Calculated properties

1. [Pd(C₂H₃O₂)(OH)(H₂O)₂](aq), square planar, singlet, ligand bound by 1 carboxyl O; ligand, in any protonation state: acetate: ωB97M-V/SMD//B3LYP-D4 with 12 explicit outer waters Σq_IAO(outer H2O) 0.01 e